* Mg$_3$ZnCd [Cm]: LDA (remark: doubtful: it includes the strain energy of another functional's geometry) E$_{mix}$ (ref. Mg$_3$Zn$_2$ and Mg$_3$Cd$_2$, both Immm) 12.36 meV atom⁻¹